Computed values

Within r2SCAN meta-GGA, rhenium on the silicon site (ReSi) in 4H-silicon carbide (in its lowest form at each charge) (remark: not checked against measurements) is found to have a lowest principal elastic dipole moment at charge 0 (positive sign: defect expands the lattice) of 8.2 eV, an intermediate eigenvalue of the elastic dipole tensor in charge state 0 (positive for lattice expansion) of 9.1 eV and a maximum eigenvalue of the elastic dipole tensor Pij for q = 0 (positive = expansive) of 11.2 eV.